| compound | case | method | remark | estimated residual outward kinetic energy of HfF4 after escape, for a recoil energy of 12.03 eV [eV] | estimated residual outward kinetic energy of HfF4 after escape, for a recoil energy of 12.69 eV [eV] | estimated residual outward kinetic energy of HfF4 after escape, for a recoil energy of 13.39 eV [eV] | estimated residual outward kinetic energy of HfF4 after escape, for a recoil energy of 22.31 eV [eV] |
|---|---|---|---|---|---|---|---|
| (-111) facet of monoclinic HfO2, bare before replacement of O by 2 F at 10.7 nm⁻² | recoil ejection of HfF2 from the surface, kick along the outward normal to the group HfF2 as a whole, which has 4 Hf-F bonds to the surface and whose Hf lies 1.63 Å below the highest atom, 1.31 nm² cell at 0 K | r2SCAN molecular dynamics | not checked against measurements | 4.29 | 5.02 | 5.74 | 13.18 |